Task: estimate the PBEsol+D3(BJ) result for trigonal tellurium(0001) (13.9 Å thick) (remark: doubtful: it includes the strain energy of another functional's geometry).
Answer: surface energy 1.06 J/m²